Calculated properties

Q: What does BLYP give for Nb₈Mo₆IrRu (space group #69) (remark: doubtful: it includes the strain energy of another functional's geometry)?
A: The energy of mixing from Nb4Mo3Ru and Nb4Mo3Ir in the Pmmm structure is -0.897 meV/atom.